Within r2SCAN, the asymmetric (2 4 3̄)/(1̄ 5̄ 3) grain boundary of C54 TiSi₂ with 61° misorientation (with a the shortest axis and c the longest) is found to have an area-normalized excess volume of 0.17 Å, a shortest Si–Si interatomic distance of 2.31 Å, a shortest Si–Ti interatomic distance of 2.37 Å and a shortest Ti–Ti interatomic distance of 2.79 Å.

Within B2GP-PLYP-D3(BJ)//ωB97X-D3(BJ), the gas-phase dissociative electron attachment e⁻ + SiEt(OMe) → SiEt⁻ + OCH3 (remark: not checked against measurements) is found to have a thermodynamic threshold energy at 0 K of 3.87 eV.